Simulation summary

formula	space group	system	expt.	functional	result
CuAu II	-	-	CuAu (tetra-auricupride, P4/mmm): density 15.03 g/cm³	r²SCAN	ρ<sub>calc</sub> 14.87 g cm⁻³; formation energy with respect to competing phases -5 meV/atom; atomisation energy per atom 3.71 eV per atom; DOS at the Fermi level 0.26 per eV per atom
ordered MgTe<sub>0.5</sub>S<sub>0.5</sub>	I-42d	-	-	r²SCAN+rVV10	ρ<sub>calc</sub> 3.16 g cm⁻³; formation energy with respect to competing phases 55 meV/atom; atomisation energy per atom 3.61 eV per atom
TaAs	Fm-3m	no spin	-	r²SCAN	ρ<sub>calc</sub> 11.83 g cm⁻³; atomisation energy per atom 5.41 eV per atom; DOS at the Fermi level 0.761 per eV per atom
Ti3IrN	Cmcm	-	-	PBEsol	ρ<sub>calc</sub> 8.84 g cm⁻³; formation energy with respect to competing phases -13 meV/atom; DOS at the Fermi level 0.44 per eV per atom
TiVCu<sub>2</sub>	P4/nmm	-	-	r²SCAN	ρ<sub>calc</sub> 7.08 g cm⁻³; formation energy with respect to competing phases 54 meV/atom; atomisation energy per atom 4.33 eV per atom; DOS at the Fermi level 0.78 per eV per atom
W<sub>2</sub>Be	I4/mcm	-	-	r²SCAN	ρ<sub>calc</sub> 16.03 g cm⁻³; formation energy with respect to competing phases 56 meV/atom; atomisation energy per atom 6.69 eV per atom; DOS at the Fermi level 0.30 per eV per atom
Ba2SrV2O8	R3m	-	-	r²SCAN	ρ<sub>calc</sub> 4.96 g cm⁻³; formation energy with respect to competing phases 9 meV/atom; atomisation energy per atom 6.05 eV per atom
YRh<sub>2</sub>Si<sub>2</sub>	I4/mmm	-	-	r²SCAN	ρ<sub>calc</sub> 7.17 g cm⁻³; formation energy with respect to competing phases -101 meV/atom; atomisation energy per atom 6.06 eV per atom; DOS at the Fermi level 0.44 per eV per atom
OsAl3	P42/mnm	-	-	r²SCAN+rVV10	ρ<sub>calc</sub> 6.43 g cm⁻³; formation energy with respect to competing phases 79 meV/atom; atomisation energy per atom 5.37 eV per atom
Ba3Fe2O6	P21/c	-	-	r²SCAN	ρ<sub>calc</sub> 4.98 g cm⁻³; formation energy with respect to competing phases 37 meV/atom; atomisation energy per atom 5.35 eV per atom
CaGa<sub>4</sub>O<sub>7</sub>	C2/c	-	-	r²SCAN+rVV10	ρ<sub>calc</sub> 4.45 g cm⁻³; formation energy with respect to competing phases 27 meV/atom; atomisation energy per atom 5.20 eV per atom
Ag16Mg7ZnGe8O32	I-4	-	-	r²SCAN	ρ<sub>calc</sub> 5.77 g cm⁻³; formation energy with respect to competing phases 43 meV/atom; atomisation energy per atom 4.25 eV per atom
Hf<sub>5</sub>Co<sub>2</sub>Te<sub>2</sub>	Cmcm	-	-	r²SCAN	ρ<sub>calc</sub> 11.52 g cm⁻³; formation energy with respect to competing phases 45 meV/atom; atomisation energy per atom 5.62 eV per atom; DOS at the Fermi level 0.54 per eV per atom
Nb<sub>2</sub>S	C2/m	-	-	r²SCAN	ρ<sub>calc</sub> 6.83 g cm⁻³; formation energy with respect to competing phases 16 meV/atom; atomisation energy per atom 6.05 eV per atom; DOS at the Fermi level 0.55 per eV per atom
Ca2Pt3O8	R-3m	-	-	r²SCAN+rVV10	ρ<sub>calc</sub> 7.75 g cm⁻³; formation energy with respect to competing phases 7 meV/atom; atomisation energy per atom 5.08 eV per atom
half-Heusler TiPdSn	F-43m	-	-	r²SCAN+rVV10	ρ<sub>calc</sub> 7.80 g cm⁻³; formation energy with respect to competing phases -83 meV/atom; atomisation energy per atom 4.92 eV per atom
TiCoGa5	P4/mmm	-	-	r²SCAN+rVV10	ρ<sub>calc</sub> 7.30 g cm⁻³; formation energy with respect to competing phases -6 meV/atom; atomisation energy per atom 3.91 eV per atom; DOS at the Fermi level 0.35 per eV per atom
Mg<sub>2</sub>ZnSe<sub>2</sub>S	Cmc2<sub>1</sub>	-	-	r²SCAN+rVV10	ρ<sub>calc</sub> 3.57 g cm⁻³; formation energy with respect to competing phases 44 meV/atom; atomisation energy per atom 3.58 eV per atom
Hf<sub>15</sub>MoO<sub>32</sub>	Cm	-	-	r²SCAN	ρ<sub>calc</sub> 11.46 g cm⁻³; formation energy with respect to competing phases 138 meV/atom; atomisation energy per atom 7.56 eV per atom
Mg5Te4S	I-4	-	-	r²SCAN+rVV10	ρ<sub>calc</sub> 3.57 g cm⁻³; formation energy with respect to competing phases 28 meV/atom; atomisation energy per atom 3.35 eV per atom
Ga<sub>4</sub>GeAs<sub>2</sub>Te	I-42m	-	-	r²SCAN+rVV10	ρ<sub>calc</sub> 5.37 g cm⁻³; formation energy with respect to competing phases 15 meV/atom; atomisation energy per atom 3.41 eV per atom
RuTeSe	P213	-	-	r²SCAN	ρ<sub>calc</sub> 8.51 g cm⁻³; formation energy with respect to competing phases 16 meV/atom; atomisation energy per atom 4.14 eV per atom
bismuth tungstate	C2/m	-	Bi2WO6 (Pca21): density 9.5 g/cm³	r²SCAN+rVV10	ρ<sub>calc</sub> 9.42 g cm⁻³; formation energy with respect to competing phases 21 meV/atom; atomisation energy per atom 5.25 eV per atom
antifluorite dirhodium phosphide	-	-	density 9.13 g/cm³ (cubic)	r²SCAN	ρ<sub>calc</sub> 9.42 g cm⁻³; formation energy with respect to competing phases -213 meV/atom; atomisation energy per atom 5.59 eV per atom; DOS at the Fermi level 0.30 per eV per atom